DFT results

Task: estimate the rev-vdW-DF2 result for NH2NH adsorbed on Ru(0001) with an F precoverage of 9.8 nm⁻² (lateral cell area: 1.02 nm²) (remark: this method missed its lab check on clean surfaces).
Answer: formation energy relative to NH3(g) and H2(g) -0.53 eV and ΔE_ads relative to the clean surface (positive = weaker adsorption) -0.57 eV

Q: What does r2SCAN+rVV10//rev-vdW-DF2 give for CH3C(CH)N adsorbed on Mo(111) (remark: the same calculation in rev-vdW-DF2 missed its lab check)?
A: The ΔEf (vs. CH4(g), NH3(g), H2(g)) is 1.47 eV.